Simulation summary

With optB88-vdW//rev-vdW-DF2, we obtain for adsorbed Al(CH$_3$)$_2$ on Ru(10$\bar{1}$5) (remark: the same calculation in rev-vdW-DF2 missed its lab check; some starts fell apart, so it may be short-lived) a formation energy referenced to solid Al and gas-phase CH$_4$ and H$_2$ of -1.41 eV.